Computed values

Compound & Symmetry & Case & Functional & Remark & Result \\
\hline
amorphous In-Ga-Zn-O (In:Ga:Zn = 1:3:6) & - & O atom (bonded to 1 In, 1 Ga and 1 Zn; 1.71 Å from the defect) at an O vacancy holding two H (charge +2; as one H on metal and a hydroxyl; the missing O was bonded to 4 Zn; nearest metals Zn at 1.8 Å, Zn at 2.1 Å, Zn at 2.7 Å, Zn at 2.9 Å and Ga at 3.5 Å) & r²SCAN & not checked against measurements; a learned potential made the glass; without the cell's charged background, about 0.2 eV higher per unit of positive charge; with the core hole its sign may differ & initial-state O 1s binding energy relative to the average for oxygen in the defect-free film 0.27 eV; change in the atom's initial-state O 1s binding energy on introducing the defect 0.51 eV \\
[Mn(C$_3$H$_2$O$_4$)(H$_2$O)$_4$]⁺(aq) & - & octahedral, quintet, ligand bound by 2 carboxyl O; ligand, in any protonation state: malonate & B3LYP-D4/C-PCM with 12 explicit outer waters & a structure keeps a stray imaginary mode & average bond distance between Mn and the carboxyl O of the ligand 1.905 Å; mean bond length ⟨Mn–O$_w$⟩ 2.108 Å; number of solute–outer water hydrogen bonds with the solute as donor 8; number of HOH···solute hydrogen bonds from the outer waters 4 \\
formation of N$_2$* and O* from N$_2$O* on the Rh(111) slab with Cp preadsorbed at a surface density of 1.9 nm⁻² & - & simulation cell of 1.57 nm² in the surface plane & harmonic transition-state theory on optB88-vdW//rev-vdW-DF2 & the same calculation in rev-vdW-DF2 missed its lab check on clean surfaces' barriers & log10 k$_{fwd}$ (s⁻¹) at 200 °C 12.8; log10 k$_{fwd}$ (s⁻¹) at 300 °C 12.8; log10 k$_{fwd}$ (s⁻¹) at 400 °C 12.9; log10 k$_b$ (s⁻¹ per site, unit coverages) at 300 °C -8.6; log10 γ (reaction probability per gas-phase collision with the surface, no blocking by the layer, 300 °C) 0.0 \\
ferroelectric lithium tantalate & R3c, No. 161 & Au$_{\mathrm{Ta}}$ & r2SCAN with HSE06 band edges & the carriers may be the host's own; a charge may not be stable; a further charge may be stable & highest thermodynamically stable charge state 3 e \\
4H-silicon carbide & P6$_3$mc, No. 186 & Ti$_{\mathrm{C}}$, 4H, Ti_C(h), off-center and interstitial-plus-vacancy-like, charge +1, 1 unpaired electron, [Ti_C] = 1e20 cm⁻³, free-carrier scattering not included & PBEsol (partly with r2SCAN force constants) + T-matrix and Boltzmann transport & the same calculation in r2SCAN missed its lab check on dopants that give free carriers; the defect's scattering is probably a little low; leaves out scattering by the defect's spin or reorientation; from a small supercell, whose images affect the defect strongly & mean inverse phonon lifetime at 2 THz from defect-induced force-constant changes alone 0.57 ns⁻¹; mean inverse phonon lifetime at 3 THz from defect-induced force-constant changes alone 3.6 ns⁻¹; mean inverse phonon lifetime at 4 THz from defect-induced force-constant changes alone 17 ns⁻¹; mean inverse phonon lifetime at 6 THz from defect-induced force-constant changes alone 150 ns⁻¹; mean inverse phonon lifetime at 8 THz from defect-induced force-constant changes alone 190 ns⁻¹; mean inverse phonon lifetime at 12 THz from defect-induced force-constant changes alone 180 ns⁻¹ \\
BP (F-43m) with Te replacing 1.56% of the P atoms (6.7×10²⁰ cm⁻³) & - & neutral dopants in a periodic supercell, undoped r2SCAN lattice parameters, without SOC & TASK on r2SCAN geometries & not checked against measurements & folding-corrected band slope dE/dk at the Fermi surface relative to the undoped band's 1; unfolded-band spectral weight at k$_F$ 99 %; fraction of the band's weight on tellurium at the Fermi surface 3.0 %; replaced-atom character of the undoped band at the Fermi surface 1.0 % \\
baddeleyite (zirconium oxide) & - & (F$_{\mathrm{O}}$–Ti$_{\mathrm{Zr}}$) defect complex, ground-state configuration in each charge state & DD-r2SCAN & not checked against measurements & relaxation volume ΔV$_{rel}$ of the 0 charge state -3.5 Å3 \\
a-SiO$_2$ with a low mass density & - & reaction Si-O + HCl → Si-Cl + H-O of one molecule with one Si-O bond, one representative site, d(Si–O) = 1.62 Å, ∠Si–O–Si = 129°, attacked Si bound to 4 O, leaving O to 2 Si & r2SCAN+rVV10 & this method missed its lab check on reaction energies; the glass is a bond-switching model & Gibbs free energy of reaction at 25 °C with each gas at 1 bar 1.53 eV; Gibbs free energy of reaction at 400 °C with each gas at 1 bar 2.08 eV; Gibbs free energy of reaction at 900 °C with each gas at 1 bar 2.78 eV \\
hydroxylated m-HfO$_2$($\bar{1}$11) with 2.3 terminal and 2.3 bridging OH groups per nm² & - & band of the C-C stretch of CH3 bonded to C (2 modes per cell) at the reacting site after the step O-H* + AlEt3 → O-AlEt2* + C2H6, lateral cell size 1.3 nm² & r2SCAN+rVV10 & the product may have lower forms & mean length of the bonds involved in the stretch 1.535 Å; Cartesian spring constant between the bonded atoms along the internuclear axis 17.2 eV/Å² \\
cubic Y2O3 & Ia-3 & F on O's site next to Zr on Y's site, charge -1, spin 1/2, on the Y site with 6 O at a mean 2.28 Å, about C1 symmetry, nucleus: Y with 5 O at 2.22 to 2.35 Å and 1 F at 2.31 Å, with the most spin & HSE06 & hardly checked against measurements for such a metal; the orbital term is left out, and may be large; the isotropic part lacks core polarization & ⁸⁹Y principal hyperfine coupling constant (smallest in magnitude) -49.9 MHz; ⁸⁹Y hyperfine A-tensor eigenvalue of second-largest magnitude -50.4 MHz; largest-magnitude principal component of A(⁸⁹Y) -58.9 MHz \\
uncharged 180° domain wall in an SnS-type monolayer of Pb2STe (Pb and S above, Pb and Te below) & - & started on a row with an upper metal, two walls per 10 cells & PBEsol & not checked against measurements; the wall may be at a saddle, and functionals differ widely & domain-wall energy per unit length (negative when stripes are favoured) 16.03 meV/Å; width of the domain wall from the steepest gradient between rows 8.2 Å; maximum polar displacement within a domain as a fraction of the single-domain value 1.04 \\
bare Mo(110) & - & band of the C-C stretch of CH bonded to two C and Mo (mixed with the bend of CH bonded to two C and Mo; the highest in wavenumber of 3 such; one mode per cell) at the reacting site after the step C5H5* → C5H4* + H* (earlier: Cp is adsorbed alone), 1.1 nm² cell & rev-vdW-DF2 & such values missed their lab check in r2SCAN+rVV10; the product may have lower forms & ν̃_harm 1325 cm^-1 \\
amorphous InGaZnO4 of low density (5.24 g/cm³) & - & metal with a share of the trapped electrons at an O vacancy holding one H (charge -1; with two electrons trapped on metals) & HSE06 ΔSCF on r2SCAN geometries & not checked against measurements; a learned potential made the glass; without the cell's charged background, about 0.2 eV higher per unit of positive charge; some sites may ionize in a larger cell; most sites are probably less stable than at charge +1 & site-averaged Ga 2p CLS (11 Ga sites, site BE minus mean Ga BE in the defect-free film) -0.60 eV; minimum Ga 2p core-level binding-energy shift over 11 Ga sites (relative to the Ga mean in the defect-free film) -0.99 eV; E$_b$(Ga 2p, highest of 11 Ga sites) − E$_b$(Ga 2p, defect-free film mean) -0.01 eV; site-averaged Zn 2p CLS (11 Zn sites, site BE minus mean Zn BE in the defect-free film) -0.04 eV; minimum Zn 2p core-level binding-energy shift over 11 Zn sites (relative to the Zn mean in the defect-free film) -0.63 eV; E$_b$(Zn 2p, highest of 11 Zn sites) − E$_b$(Zn 2p, defect-free film mean) 0.61 eV \\
an extra Ta atom in organosilicate glass (SiCOH) with two methyl groups to three Si & - & charge +1, Fermi level at mid-gap, mean over cells' lowest sites & DD-PBE0 on r2SCAN geometries & not checked against measurements; the glass is a bond-switching model & solution energy (atomic Ta reference) -3.86 eV \\
freestanding (110)-oriented rutile TiO$_2$ (P42/mnm) film 4 cation layers thick & - & 2×1 periodicity, each surface with 1 × (3 O swapped for 2 N) per 38 Å² cell & r2SCAN+rVV10 & not checked against measurements & (d_1,2 − d$_{bulk}$)/d$_{bulk}$ for cation planes numbered from the surface (mean over both sides of the slab) -2.2 %; (d_2,3 − d$_{bulk}$)/d$_{bulk}$ for cation planes numbered from the surface (mean over both sides of the slab) 1.1 % \\
NbSi2 & P6222 & B migration by the interstitial mechanism, in the fastest direction, within the (001) plane, under 1 bar each of B2H6 and H2, as if the solution stayed dilute and no compound formed & r2SCAN+rVV10 + harmonic transition-state theory on rescaled r2SCAN geometries and vibrations & not checked against measurements & common logarithm of the permeability coefficient in atoms per metre per second at 100 °C -13.0 \\